First-principles data

Within SOGGA11, monoclinic Cu2GeSe3 (Cm) is found to have an electronic density of states near the Fermi level (within about 0.4 eV) of 0.395 states/eV per atom.
monoclinic Nb10Cr (C2/m) was studied in HSE, where its electronic density of states near the Fermi level (within about 0.4 eV) equals 0.958 states/eV per atom.
Within r²SCAN, rhombohedral Mg3IrO6 (R-3) is found to have an electronic density of states near the Fermi level (within about 0.4 eV) of 0.623 states/eV per atom.
Ti3C2As (P63/mmc) was studied in r2SCAN+D3(BJ), where its electronic density of states near the Fermi level (within about 0.4 eV) equals 0.412 states/eV per atom.